{"compound": "MgTeO3", "space_group": "R-3", "method": "r²SCAN+rVV10", "net magnetic moment μ [Bohr magnetons per atom]": 0.00}
{"compound": "CeFe₈Rh₄", "space_group": "I4/mmm", "method": "DFT (r2SCAN)", "net magnetic moment μ [Bohr magnetons per atom]": 1.93}